[r2SCAN-L] Lu₂ScInGaN₅ [Imm2, no. 44] (remark: doubtful: it includes the strain energy of another functional's geometry): energy of mixing from Sc3InGaN5 and Lu3InGaN5 in the Imm2 structure = 8.127 meV/atom